Calculated properties

Within PBE0-D3(BJ)//ωB97X-D3(BJ), the reactant complex (RC) for WCl₅ + SiH₃OH → W(OSiH₃)Cl₄ + HCl in the gas phase (doublet; second reactant: a molecular model of a lone silanol, in its smallest model; surface modeled: silica) (remark: not checked against measurements; strong spin-orbit coupling is left out) is found to have an enthalpy at 298 K relative to the separated reactants of -65.8 kJ/mol.